Simulation summary

regular Si-Si bond with added H and OH near the interface of nitrided SiO2 on Si(001), at a depth of 1.2 Å in the Si from interface 1
functional: HSE06
remark: one site in one model; shallow levels aren't counted; a lower structure may be missing
stable charge state throughout the Si band gap: 0.00 e